DFT results

Compound & Space group & System & Theory & Result \\
\hline
triclinic MgSiH$_2$F$_8$ & P$\bar{1}$, No. 2 & orbitals: F H Mg Si & r2SCAN+rVV10 & exfoliation energy normalised by in-plane area 12.3 meV/Å²; F s-projected share of the highest occupied states of the isolated monolayer 0.0 %; monolayer VBM F(p) fraction 100 %; H s-projected share of the highest occupied states of the isolated monolayer 0.0 %; Mg s-projected share of the highest occupied states of the isolated monolayer 0.0 %; Si s-projected share of the highest occupied states of the isolated monolayer 0.0 % \\
rhombohedral SbSeI & R$\bar{3}$m, No. 166 & - & rev-vdW-DF2 & exfoliation energy normalised by in-plane area 15.9 meV/Å² \\
hexagonal AcCl$_2$F & P6$_3$/mmc, No. 194 & - & optB86b-vdW & exfoliation energy normalised by in-plane area 15.1 meV/Å² \\
orthorhombic AuGaSe$_2$ & Ibam, No. 72 & orbitals: Au Ga Se & r2SCAN+rVV10 & exfoliation energy normalised by in-plane area 22.6 meV/Å²; Au s-projected share of the highest occupied states of the isolated monolayer 19 %; Au-d weight at the VBM (freestanding layer) 52 %; Ga s-projected share of the highest occupied states of the isolated monolayer 0.0 %; monolayer VBM Ga(p) fraction 0.0 %; Se s-projected share of the highest occupied states of the isolated monolayer 0.0 % \\